First-principles data

Au3InBi2 (I4/mmm) by PBEsol => energy of formation -0.03 eV/atom
K6OS2 (P-3m1) by HSE06 (remark: doubtful: it includes the strain energy of another functional's geometry) => energy of formation -1.04 eV/atom
LiLa2AuO2TeS (Pm), 2/2 superlattice by PBEsol => energy of formation -2.18 eV/atom
HfTiCl6 (P-31m) by rev-vdW-DF2 => energy of formation -1.87 eV/atom
Gd2MoO2 (I4/mmm) by PBEsol => energy of formation -1.59 eV/atom
LaZr2Si (Cmcm) by PBEsol => energy of formation -0.45 eV/atom
TaVSi4 (P4/mmm), 1/1 superlattice by r2SCAN => energy of formation -0.36 eV/atom
CoRuNiAl (P4/nmm), 1/1 superlattice by r2SCAN (remark: doubtful: it includes the strain energy of another functional's geometry) => energy of formation -0.20 eV/atom
Mg2CoRhGa3 (Cm), 1/1 superlattice by PBEsol => energy of formation -0.39 eV/atom
MgZn3Hg2Te2Se4 (Cm) by PET-OMAD-S (machine-learned potential) => energy of formation -0.49 eV/atom
VW3 (Immm) by rSCAN (remark: doubtful: it includes the strain energy of another functional's geometry) => energy of formation -0.09 eV/atom
Sr2Cu2AlGaN2 (P4mm), 1/1 superlattice by TPSS (remark: doubtful: it includes the strain energy of another functional's geometry) => energy of formation -0.45 eV/atom